bulk Si (Fd-3m) containing Al_Si defects at a site fraction of 1.85% (9.2×10²⁰ cm⁻³), periodic array of neutral dopants, at the undoped r2SCAN lattice, no spin-orbit coupling by DFT-r2SCAN (remark: the same calculation in HSE06 missed its lab check) => plasma effective mass of holes (undoped host, rigid bands, same carrier density) 0.372 m_0, bare plasma energy for the same number of holes in the rigid bands of the undoped host 1.85 eV